Formula; Space group; Case; Functional; Remark; Lowest antisite pair formation energy [eV]
ZrAsS; P4/nmm; elements: metals; r2SCAN+rVV10; -; 2.92
O3-Na₃Ni₂SbO₆; -; -; r2SCAN+U; -; 1.58
CuRhTe4; P2/m; -; r²SCAN; -; 1.00
Ag₄SnSe₅; I4/m, no. 87; -; r2SCAN+rVV10; -; 0.14
Ag2BeSnSe4; I-42m; -; r2SCAN+rVV10; -; 0.55
sulvanite Cu₃NbTe₄; -; -; r2SCAN+rVV10; another defect is cheaper; 2.86
calcium ferrite-type strontium indium oxide; -; -; HSE06; -; 2.42
FeGaAl; I4mm, no. 107; elements: metals; r²SCAN; -; 0.15
Hg₂SnSe₄; I4̄, no. 82; -; r2SCAN+rVV10; -; 0.92
Nb₃ZnN; Cmcm, no. 63; -; r²SCAN; -; 3.20
Na₂CaSnS₄; I4̄, no. 82; -; r²SCAN; -; 0.30
HfSnO₄; P2/c, no. 13; elements: metals; r²SCAN; -; 0.06
BeGeN₂; Pna2₁, no. 33; -; r²SCAN; -; 1.68
beta-Ta₃Ge; -; -; r²SCAN; -; 4.06
CuPt-ordered InGaP2; R3m; -; r²SCAN; -; -0.29
magnesium telluride (MgTe); F4̄3m, no. 216; elements: metals; r²SCAN; -; 7.10
Ag₂ZnSiS₄; Pc, no. 7; -; r²SCAN; -; 0.52
orthorhombic nickel monogermanide; Pnma, no. 62; elements: metals; PBEsol; another defect is cheaper; 2.54
CuNb3O8; P21/c; -; r²SCAN; -; 1.08
La₆Rh₃Au; P2₁/m, no. 11; -; r²SCAN; -; 0.44
Zr₄AgN₂; Cmcm, no. 63; -; r²SCAN; -; 3.75
Zr₃Pd; Cmcm, no. 63; elements: metals; r²SCAN; -; 1.21
Cu2Sb; P4/nmm; elements: metals; PBEsol; another defect is cheaper; 1.30
Fe12Rh; R-3; -; r²SCAN; -; -0.58